Simulation summary

Calculations on a substitutional platinum impurity at the gallium site in wurtzite GaN [P6_3mc] (charge +1, spin 1, about Cs symmetry, nucleus: Ga with 4 N at 1.93 to 1.99 Å, 3.24 Å from the atom with the most spin, mean of 2 alike) with PBEsol on HSE06 geometries (remark: the ground state is unsure) yield a quadrupole coupling eQVzz/h of ⁶⁹Ga of 14.7 MHz and a net spin on the atom (in its Voronoi cell) of 0.009 electrons.
Calculations on a substitutional gallium impurity at the aluminum site adjacent to a substitutional zirconium impurity at the aluminum site in alpha-Al2O3 [R-3c] (charge 0, spin 1/2, about C1 symmetry, nucleus: Ga with 6 O at 1.89 to 2.08 Å, part of the defect, 2.85 Å from the atom with the most spin) with hybrid DFT (HSE06) (remark: this charge is never the stable one) yield a quadrupole coupling eQVzz/h of ⁶⁹Ga of 13.4 MHz, a field-gradient asymmetry η of 0.08, a net spin on the atom (in its Voronoi cell) of 0.002 electrons and a net d spin on the atom (in its PAW sphere) of 0.001 electrons.
Calculations on Ga on Si's site next to interstitial Li in alpha-quartz SiO2 [P3221] (charge -1, spin 1/2, about C1 symmetry, nucleus: Ga with 4 O at 1.85 to 2.11 Å, part of the defect and with the most spin) with DD-PBE0 on HSE06 geometries (remark: this charge is never the stable one) yield a quadrupole coupling eQVzz/h of ⁶⁹Ga of 30.5 MHz and a net spin on the atom (in its Voronoi cell) of 0.499 electrons.
With hybrid DFT (HSE06), we obtain for a substitutional chlorine impurity at the oxygen site adjacent to a substitutional gallium impurity at the zirconium site in monoclinic ZrO2 (charge +1, spin 1/2, on the O site with 3 Zr at a mean 2.09 Å, about C1 symmetry, nucleus: Ga with 4 O at 1.89 to 2.07 Å and 1 Cl at 2.34 Å, part of the defect, 2.57 Å from the atom with the most spin) (remark: this charge is never the stable one) a quadrupole coupling eQVzz/h of ⁶⁹Ga of -15.5 MHz, a field-gradient asymmetry η of 0.30, a net spin on the atom (in its Voronoi cell) of 0.000 electrons, a net s spin on the atom (in its PAW sphere) of -0.002 electrons, a net p spin on the atom (in its PAW sphere) of -0.003 electrons and a net d spin on the atom (in its PAW sphere) of 0.002 electrons.
Calculations on a substitutional calcium impurity at the gallium site adjacent to a substitutional silicon impurity at the gallium site in monoclinic Ga2O3 (charge +1, spin 1/2, on the Ga site with 4 O at a mean 1.84 Å and the Ga site with 6 O at a mean 2.00 Å, about C1 symmetry, nucleus: Ga with 4 O at 1.83 to 1.87 Å, 4.28 Å from the atom with the most spin) with PBEsol on HSE06 geometries yield a quadrupole coupling eQVzz/h of ⁶⁹Ga of 17.7 MHz and a net spin on the atom (in its Voronoi cell) of 0.001 electrons.
Calculations on Ga on Al's site next to Mg on Al's site in wurtzite AlN [P63mc] (charge 0, spin 1/2, about Cs symmetry, nucleus: Ga with 4 N at 1.92 to 1.96 Å, part of the defect, 1.96 Å from the atom with the most spin) with hybrid DFT (HSE06) yield a quadrupole coupling eQVzz/h of ⁶⁹Ga of 19.3 MHz, a field-gradient asymmetry η of 0.48, a net spin on the atom (in its Voronoi cell) of -0.006 electrons, a net s spin on the atom (in its PAW sphere) of -0.005 electrons, a net p spin on the atom (in its PAW sphere) of -0.008 electrons and a net d spin on the atom (in its PAW sphere) of 0.009 electrons.
With hybrid DFT (HSE06), we obtain for Ga on Si's site next to interstitial O in 4H-SiC [P63mc] (4H polytype, charge 0, spin 1/2, on the quasi-cubic site of Si, about Cs symmetry, nucleus: Ga with 3 C at 1.94 to 1.96 Å and 1 O at 2.01 Å, part of the defect, 2.45 Å from the atom with the most spin) a quadrupole coupling eQVzz/h of ⁶⁹Ga of 90.0 MHz, a field-gradient asymmetry η of 0.11, a net spin on the atom (in its Voronoi cell) of 0.008 electrons, a net s spin on the atom (in its PAW sphere) of -0.002 electrons, a net p spin on the atom (in its PAW sphere) of -0.008 electrons and a net d spin on the atom (in its PAW sphere) of 0.013 electrons.